Formula & Case & Method & Result \\
\hline
the third transition state in the aqueous cleavage of the Si-Si bond of SiF3-Si(SiH3)(GeH3)2 (a cluster model of SiGe) by HF & 3 further explicit waters, etchant at 1 mol/L, associative path; at this point: Si-O forms and H transfer & ωB97M-V/SMD//B3LYP-D4 & intrinsic atomic orbital charge on the central Si 2.17 e; intrinsic atomic orbital charge on the leaving Si -0.35 e; Si-O Wiberg bond order (forming bond) 0.11 \\
fourth transition state in the aqueous cleavage of the Si-C bond of SiF3-C(SiH3)3 (a cluster model of SiC or SiCO) by F⁻ & 3 further explicit waters, etchant at 1 mol/L, associative path; at this point: 3 H transfers & ωB97M-V/SMD//B3LYP-D4 & intrinsic atomic orbital charge on the central Si 2.08 e; intrinsic atomic orbital charge on the leaving C -1.52 e \\
the third transition state in the aqueous cleavage of the Si-Si bond of Si(OH)3-Si(OH)3 (a cluster model of silicon) by water & 3 further explicit waters, in pure water, associative path; at this point: 3 H transfers & ωB97M-V/SMD//B3LYP-D4 & intrinsic atomic orbital charge on the central Si 1.93 e; intrinsic atomic orbital charge on the leaving Si 1.10 e \\